Calculated properties

formula & system & theory & mean aluminum–carboxyl oxygen bond length [Å] & average Al–N bond distance to the ligand ring [Å] & mean Al–O(water) bond distance [Å] & number of H-bonds donated to outer-shell waters & no. of H-bonds accepted from outer H₂O \\
\hline
[Al(C7H3NO4)(H2O)3]+ in aqueous media & octahedral, singlet, ligand bound by 2 carboxyl O and 1 ring N; ligand, in any protonation state: dipicolinate & B3LYP-D4/C-PCM with 12 explicit outer waters & 1.930 & 1.962 & 1.896 & 6 & 3 \\